First-principles data

- Ru growth on Ru(0001) by thermal ALD, half-cycle A: RuOF4, half-cycle B: HCHO, doses: 10 Pa for 2 s then 100 Pa for 10 s, with 5 s purges: a mean-field microkinetic model on r²SCAN+rVV10//rev-vdW-DF2 (worse than guessing on published processes) (remark: this model missed its lab check; depends on steps whose barriers are unknown; self-limited growth; the outcome rests on a by-product's vapour pressure, which is very unsure) net Ru gain per ALD cycle at a substrate temperature of 200 °C 2.4 atoms/nm²